First-principles data

1. hydroxylated α-Al2O3(1-102), with 4.1 terminal OH and 4.1 bridging OH per nm², surface Al atom (bonded to 5 O, and to O of the adsorbate; 1.6 Å below the adsorbate-free surface's top heavy atom) beside intact adsorbed EtOH, coverage 0.82 per nm²: HSE06 ΔSCF on r²SCAN+rVV10 geometries Al 2p3/2 core-level shift with respect to the substrate line 0.29 eV
2. AlN(0001), with three F for every four top Al atoms, surface Al atom (bonded to 3 N and F; 1.8 Å below the adsorbate-free surface's top heavy atom; one of 2 alike) beside intact adsorbed SiH4, coverage 1.00 per nm²: PBEsol ΔSCF on r²SCAN+rVV10 geometries (remark: its lab check passed, but had no case like this; the slab has an unscreened polarization field; the slab's own field lowers the top's lines by roughly 0.55 eV against the substrate's; a bond of the surface opens) Al 2p3/2 core-level shift with respect to the substrate line 0.81 eV